SrLaZnTaO₆ (Pc), In atom occupying a Zn lattice site; the study of a defect in HSE06 (with r2SCAN's lattice and size correction); E_C − E_D for In (HSE06) 0.71 eV; acceptor transition level of the defect above the valence band maximum (HSE06) 4.97 eV; distance of the deepest charge transition level from the closer band edge, calculated with HSE06 0.71 eV
Mg₂ZnO₃ (C2/m), In atom occupying a Mg lattice site; a hydrogen-like model (on r2SCAN+rVV10's band mass) (remark: a hydrogen-like estimate); E_C − E_D for In (HSE06) 0.03 eV; distance of the deepest charge transition level from the closer band edge, calculated with HSE06 0.03 eV